Simulation summary

Q: What does HSE06 give for a H–vacancy defect pair (H_i–v_Si) in silicon (charge 0, spin 1/2, about Cs symmetry, nucleus: Si with 4 Si at 2.36 Å, 5.9 Å from the atom with the most spin, mean of 2 alike) (remark: the isotropic part lacks core polarization)?
A: The isotropic ²⁹Si hyperfine coupling a is -12.0 MHz and the axial ²⁹Si hyperfine coupling b (A∥ = a + 2b) is -1.99 MHz.